First-principles data

r²SCAN predicts that a substitutional gadolinium dopant in cubic diamond (carbon) (zero net charge, N↑ − N↓ = 1) (remark: its structure depends on the supercell's size) has a displacement of Gd from the lattice site of 0.26 Å. LAK on r²SCAN geometries predicts that a Zn atom (bonded to 4 O; 3.84 Å from the defect) at interstitial H (charge -1; as a hydroxyl; nearest metals Zn at 2.5 Å, Zn at 2.5 Å, Zn at 2.6 Å, Zn at 2.6 Å and Zn at 2.9 Å) in non-crystalline Ga-Zn oxide of metal composition Ga:Zn = 1:5 (remark: such values missed their lab check; a learned potential made the glass; it may ionize in a larger cell; metals trap two of the electrons, and in HSE06 such forms are almost never as stable as charge +1; includes a lasting rearrangement of the glass; the sign means little, as η is near 1) has a quadrupole coupling C_Q of ⁶⁷Zn of -16.8 MHz. harmonic transition-state theory on r²SCAN+rVV10//rev-vdW-DF2 predicts that RuCl4* → RuCl3* + Cl* on H-precovered, Al-terminated RuAl(100) (16.7 H/nm²) (cell cross-section 1.07 nm^2) (remark: the same calculation in rev-vdW-DF2 missed its lab check on clean surfaces' barriers; the layer rearranges into a higher form than its reference, and a lower one may exist; any barrier to entering the layer is left out; may be too fast, as any rise to the separated fragments isn't counted; may be bound too weakly, as this method favours another spin) has a log10 of the reaction probability per collision from the gas (300 °C, if the layer doesn't block it) of 0.0. r²SCAN+rVV10//rev-vdW-DF2 gives the reaction Hf(CH3)2(Cp)* → Hf(CH3)2* + (Cp)* on Si-terminated HfSi(210) (axes b < c < a) (remark: the same calculation in rev-vdW-DF2 missed its lab check; DFT didn't follow the whole path) an activation barrier from the adsorbed reactant of 1.57 eV. r²SCAN-D4/SMD//B3LYP-D4 predicts that Si-Si bond cleavage in Si(SiH3)F2-SiH3 (a cluster model of silicon) by HF2⁻ in aqueous solution (6 additional explicit water molecules, 1 M etchant, associative mechanism) (remark: this method missed its lab check; rough, as its top isn't a saddle; B3LYP-D4 and ωB97M-V disagree, so the saddle may be misplaced) has a Gibbs energy barrier at 25 °C (largest rise from the reactants or any minimum reached first) of 47.2 kJ/mol and a log10 of the Eyring rate per bond in s⁻¹ (25 °C, 1 mol/L of etchant) of 4.5. harmonic transition-state theory on r²SCAN+rVV10//rev-vdW-DF2 predicts that the reaction Ru(C6H6)(chd)* → Ru(cyclo[CCHCHCHCHCH])(chd)* + H* on Ru(0001) precovered with 7.5 CO per nm² (1.59 nm² cell, chd: 1,3-cyclohexadiene) (remark: the same calculation in rev-vdW-DF2 missed its lab check on clean surfaces' barriers; an adsorbate's ring lies on the surface, and has nearly left its metal) has a log10 of the backward rate constant in s⁻¹ (300 °C, per site at unit coverages) of -9.5. LDA predicts that monoclinic (P21/c) Hf0.5Zr0.5O2 with Y on 12.5% of the cation sites and Mo on 6.25% of the cation sites (stress-free, one quasi-random Hf13Zr13Y4Mo2O64 cell) (remark: not checked against measurements) has a mean optical permittivity of 5.37. r²SCAN predicts that a Si vacancy near the interface of pseudomorphic Si0.5Ge0.5 on Si(001) (4.8 Å into the Si from interface 1, at a site bonded to 4 Si) (remark: one site in one model; the same calculation in HSE06 missed its lab check) has an effective correlation energy U (charge 0) of 0.40 eV and an effective correlation energy U (charge -1) of 0.11 eV.